Computed values

| Formula | Space group | Functional | Calculated Eg [eV] |
|---|---|---|---|
| NaAlH4 | Imma | HSE06 | 5.49 |